Mg₂RuZn (space group Imm2)
functional: r2SCAN meta-GGA
formation energy: -0.07 eV per atom

Pd₅AuBi₂ (space group Pmma)
functional: r2SCAN meta-GGA
formation energy: -0.21 eV per atom

NaBa₂AmO₆ (space group Fm3̄m)
functional: r2SCAN meta-GGA
formation energy: -2.47 eV per atom

V₅MnFe₆ (space group Cmmm)
functional: r2SCAN meta-GGA
formation energy: -0.07 eV per atom

LaIrSn (space group Pnma)
functional: r2SCAN meta-GGA
formation energy: -0.87 eV per atom

RhPdCuSn (space group F-43m)
functional: r2SCAN meta-GGA
formation energy: -0.36 eV per atom

Cu₇Zn₄Ga (space group P1̄)
functional: r2SCAN meta-GGA
formation energy: -0.09 eV per atom

Rb2K2IrO4 (space group C2/m)
functional: r2SCAN meta-GGA
formation energy: -1.36 eV per atom